Computed values

| Formula | Space group | System | Functional | Remark | Result |
|---|---|---|---|---|---|
| Li2B4O7 | #110 | p-type transport | r2SCAN with spin–orbit coupling | The holes are so heavy that they may hop rather than move in bands, which the calculation assumes | thermopower at 300 K for a doping level of 1e+18 cm⁻³ 768 μV K⁻¹; thermopower at 300 K for a doping level of 1e+19 cm⁻³ 570 μV K⁻¹; thermopower at 300 K for a doping level of 1e+20 cm⁻³ 372 μV K⁻¹; thermopower at 300 K for a doping level of 1e+21 cm⁻³ 173 μV K⁻¹ |
| RuMo2Se4 | #2 | p-type transport | HSE06 with spin–orbit coupling | - | thermopower at 300 K for a doping level of 1e+18 cm⁻³ 425 μV K⁻¹; thermopower at 300 K for a doping level of 1e+19 cm⁻³ 236 μV K⁻¹; thermopower at 300 K for a doping level of 1e+20 cm⁻³ 91 μV K⁻¹; thermopower at 300 K for a doping level of 1e+21 cm⁻³ 39 μV K⁻¹ |
| BaAg2Hg2O4 | #125 | n-type carriers | r2SCAN with spin–orbit coupling | - | thermopower at 300 K for a doping level of 1e+18 cm⁻³ -349 μV K⁻¹; thermopower at 300 K for a doping level of 1e+19 cm⁻³ -165 μV K⁻¹; thermopower at 300 K for a doping level of 1e+20 cm⁻³ -47 μV K⁻¹ |
| Ag2PbO2 | #15 | n-type carriers | r2SCAN with spin–orbit coupling | - | thermopower at 300 K for a doping level of 1e+18 cm⁻³ -424 μV K⁻¹; thermopower at 300 K for a doping level of 1e+19 cm⁻³ -232 μV K⁻¹; thermopower at 300 K for a doping level of 1e+20 cm⁻³ -80 μV K⁻¹; thermopower at 300 K for a doping level of 1e+21 cm⁻³ -32 μV K⁻¹ |
| MgGeP2 | #115 | p-type transport | HSE06 with spin–orbit coupling | - | thermopower at 300 K for a doping level of 1e+18 cm⁻³ 621 μV K⁻¹; thermopower at 300 K for a doping level of 1e+19 cm⁻³ 423 μV K⁻¹; thermopower at 300 K for a doping level of 1e+20 cm⁻³ 233 μV K⁻¹; thermopower at 300 K for a doping level of 1e+21 cm⁻³ 96 μV K⁻¹ |
| CaLaCuSe2S | #63 | p-type transport | HSE06 with spin–orbit coupling | - | thermopower at 300 K for a doping level of 1e+18 cm⁻³ 488 μV K⁻¹; thermopower at 300 K for a doping level of 1e+19 cm⁻³ 296 μV K⁻¹; thermopower at 300 K for a doping level of 1e+20 cm⁻³ 144 μV K⁻¹; thermopower at 300 K for a doping level of 1e+21 cm⁻³ 62 μV K⁻¹ |
| PbFCl-type PbIF | - | p-type transport | HSE06 with spin–orbit coupling | - | thermopower at 300 K for a doping level of 1e+18 cm⁻³ 499 μV K⁻¹; thermopower at 300 K for a doping level of 1e+19 cm⁻³ 305 μV K⁻¹; thermopower at 300 K for a doping level of 1e+20 cm⁻³ 147 μV K⁻¹; thermopower at 300 K for a doping level of 1e+21 cm⁻³ 94 μV K⁻¹ |
| In(NO3)3 | Cc | holes | r2SCAN with spin–orbit coupling | The holes are so heavy that they may hop rather than move in bands, which the calculation assumes | thermopower at 300 K for a doping level of 1e+18 cm⁻³ 742 μV K⁻¹; thermopower at 300 K for a doping level of 1e+19 cm⁻³ 543 μV K⁻¹; thermopower at 300 K for a doping level of 1e+20 cm⁻³ 344 μV K⁻¹; thermopower at 300 K for a doping level of 1e+21 cm⁻³ 133 μV K⁻¹ |
| ordered Ge0.5Si0.5O2 | #152 | n-type carriers | r2SCAN with spin–orbit coupling | - | thermopower at 300 K for a doping level of 1e+18 cm⁻³ -400 μV K⁻¹; thermopower at 300 K for a doping level of 1e+19 cm⁻³ -210 μV K⁻¹; thermopower at 300 K for a doping level of 1e+20 cm⁻³ -67 μV K⁻¹ |
| RbAuO2 | #63 | p-type transport | r2SCAN with spin–orbit coupling | - | thermopower at 300 K for a doping level of 1e+18 cm⁻³ 729 μV K⁻¹; thermopower at 300 K for a doping level of 1e+19 cm⁻³ 531 μV K⁻¹; thermopower at 300 K for a doping level of 1e+20 cm⁻³ 333 μV K⁻¹; thermopower at 300 K for a doping level of 1e+21 cm⁻³ 143 μV K⁻¹ |
| TlLuTe2 | #166 | n-type carriers | r2SCAN with spin–orbit coupling | The undoped crystal's own electrons and holes change the coefficient by 10 μV/K or more up to 10¹⁸ per cm³ at 600 K and up to 10¹⁹ at 900 K, and the second set's often at heavier doping and lower temperature too. Those values hang on the gap, and on giving electrons and holes the same relaxation time. r2SCAN usually makes a gap too narrow. HSE06 gives these bands a gap of 0.79 eV | thermopower at 300 K for a doping level of 1e+18 cm⁻³ -600 μV K⁻¹; thermopower at 300 K for a doping level of 1e+19 cm⁻³ -402 μV K⁻¹; thermopower at 300 K for a doping level of 1e+20 cm⁻³ -211 μV K⁻¹; thermopower at 300 K for a doping level of 1e+21 cm⁻³ -53 μV K⁻¹ |
| LiBaP | #194 | p-type transport | HSE06 with spin–orbit coupling | - | thermopower at 300 K for a doping level of 1e+18 cm⁻³ 448 μV K⁻¹; thermopower at 300 K for a doping level of 1e+19 cm⁻³ 260 μV K⁻¹; thermopower at 300 K for a doping level of 1e+20 cm⁻³ 115 μV K⁻¹; thermopower at 300 K for a doping level of 1e+21 cm⁻³ 40 μV K⁻¹ |